Computed values

gaseous ZrCp2Cl2 by PBE0-D3(BJ) → r_min(Zr–C) from the Zr center to the ligand 2.494 Å, longest Zr–C coordination bond length at the Zr centre 2.534 Å, Zr-Cl coordination bond length, from central Zr to ligand Cl 2.417 Å, IAO atomic charge at the Zr centre 1.25 e, q_Bader of the central Zr 2.18 e
gaseous ZrCpF⁺, doublet, cation of: (cyclopentadienyl)fluorozirconium by ωB97X-D3(BJ) → distance from the Zr centre to the nearest ligand C atom 2.378 Å, longest Zr–C distance from the central atom to a ligand 2.473 Å, Zr–F distance 1.900 Å, θ(Cp-Zr-F) 176 °
gaseous ZrCp2⁻, quartet, anion of: bis(cyclopentadienyl)zirconium by ωB97X-D3(BJ) → distance from the Zr centre to the nearest ligand C atom 2.457 Å, longest Zr–C distance from the central atom to a ligand 2.515 Å, θ(Cp-Zr-Cp) 148 °
gaseous ZrEtCl2⁻, singlet, rearranged, anion of: dichloro(ethyl)zirconium by ωB97X-D3(BJ) (remark: a ground state's spin is unsure) → minimum Zr-C distance 2.234 Å, minimum Zr-Cl distance 2.420 Å
gaseous ZrCpH2, name: (cyclopentadienyl)dihydridozirconium by ωB97X-D3(BJ) → distance from the Zr centre to the nearest ligand C atom 2.432 Å, longest Zr–C distance from the central atom to a ligand 2.516 Å, Zr(center)–H(ligand) distance 1.904 Å, min ∠(Cp–Zr–H) 112 °, maximum Cp_cent–Zr–H angle 118 °, H-Zr-H bond angle 122 °
gaseous Zr(MeCp)(NH2)3 by PBE0-D3(BJ) → shortest Zr-C bond in the coordination sphere of the central atom 2.488 Å, maximum centre–ligand Zr–C bond distance 2.599 Å, central-atom-to-ligand Zr-N distance 2.056 Å, IAO atomic charge at the Zr centre 1.43 e, net Bader charge on the Zr center 2.38 e
gaseous Zr(MeCp)(OiPr)3 by PBE0-D3(BJ) → shortest Zr-C bond in the coordination sphere of the central atom 2.530 Å, maximum centre–ligand Zr–C bond distance 2.558 Å, central-atom-to-ligand Zr-O distance 1.933 Å, IAO atomic charge at the Zr centre 1.51 e, net Bader charge on the Zr center 2.50 e
gaseous ZrCpBr3⁻, doublet, anion of: tribromo(cyclopentadienyl)zirconium by ωB97X-D3(BJ) → distance from the Zr centre to the nearest ligand C atom 2.379 Å, longest Zr–C distance from the central atom to a ligand 2.536 Å, distance from the Zr centre to the nearest ligand Br atom 2.594 Å, longest Zr–Br distance from the central atom to a ligand 2.620 Å, smallest angle between two Zr–Br bonds at the same Zr atom 98 °, largest bromine–zirconium–bromine bond angle 104 °